r2SCAN meta-GGA predicts that ZrAu$_8$ (space group I4/mmm) has a cell volume per atom of 18.0 Å^3/atom.